orthorhombic La₂Fe₄RhB₄ (Fmmm, orthorhombic) / DFT-PBEsol / E_form -0.4 eV per atom